First-principles data

* rock-salt MnO (Fm-3m), (110) surface, 9.4 Å film: DFT-PBE (remark: not the ground state) total magnetic moment per atom 2.38 μ_B/atom
* hexagonal ZrWC₂ (P6̄m2, #187): DFT-PBEsol unit-cell edge length a 3.034 Å, cell parameter along the c axis 5.776 Å, density ρ 10.79 g/cm^3, mean nearest-neighbour distance 2.231 Å, shortest interatomic distance d_min 2.189 Å
* phenacite-type germanium nitride: PET-MAD-S 1.6+D3(BJ) (machine-learned potential) formation energy -0.24 eV/atom [lab value: Ge3N4 (phase not stated): formation enthalpy -65.3 kJ/mol (298 K)]
* MoOS (F-43m), (110) surface, 5.9 Å film: hybrid DFT (HSE06) electron work function 4.90 eV
* (010) monoclinic BaPSe₃ surface (P2₁/c, #14), 12.2 Å thick: DFT-PBE electron work function 4.30 eV
* monoclinic SnGeSi₄O₁₂ (C2, #5): SCAN (remark: doubtful: it includes the strain energy of another functional's geometry) formation energy -2.57 eV/atom
* SnSi5Ge5C (Pm), neutral Ge interstitial, 24-atom cell: GFN1-xTB (tight binding) near-Fermi-level density of states (DOS, window half-width ≈ 0.4 eV) 0.192 states/eV per atom
* trigonal GeBi₂Sb₂Te₇ (P3m1, #156), Ti substitutional on Sb (site 2 of 2), 1 of 6 replaced: rev-vdW-DF2 total spin moment per cell 0.984 μB, largest on-site spin moment 0.793 μB